Computed values

| compound | symmetry | theory | real part ε1 of the complex permittivity for 633 nm light | imaginary dielectric function ε2(633 nm) |
|---|---|---|---|---|
| W2MoTe4S2 | P3m1 | r2SCAN+rVV10 | 15 | 11 |
| ZrSbH | P-6m2 | r²SCAN | 2.9 | 27 |
| V3Mn | R-3m | r²SCAN | 1.2 | 33 |
| KCePdSe3 | P21/m | r2SCAN+rVV10 | 6.5 | 5.4 |
| EuRuGe | P4/nmm | r²SCAN | 1.1 | 14 |
| NiHf2N2 | I4/mmm | r²SCAN | 2.8 | 8.1 |
| La2MgPt3P4 | P-4m2 | r²SCAN | 6.3 | 14 |
| LaPdPtIn | P-6m2 | r²SCAN | -3.8 | 8.3 |